Calculated properties

* fluorinated (110) face of rutile-phase SnO$_2$ carrying 9.3 fluorine atoms per square nanometer, ligand transfer F* + SiHCl(CH3)2 → Cl* + SiHF(CH3)2, which hands Cl to a top Sn atom (originally bonded to 5 O and 1 F), 1.29 nm² slab cell: r2SCAN+rVV10 (remark: sensitive to the slab's thickness) r(Cl-Sn) at the TS, bond formed 2.56 Å, r(Si-F) at the TS, bond formed 1.94 Å, Si-Cl separation at the saddle point (bond broken in the reaction) 2.39 Å, F-Sn separation at the saddle point (bond broken in the reaction) 2.13 Å, minimum possible magnitude of the TS imaginary frequency 141 cm⁻¹